DFT results

Calculations on monoclinic Al<sub>2</sub>As<sub>4</sub>BIn<sub>2</sub>P (Cm, No. 8) with HSE06 yield a mean nearest-neighbour distance of P of 2.234 angstrom and a mean nearest-neighbour distance of As of 2.262 angstrom. Calculations on triclinic C<sub>4</sub>N<sub>7</sub>PZn<sub>4</sub> (P1, No. 1) with HSE06 yield a mean nearest-neighbour distance of P of 1.667 angstrom.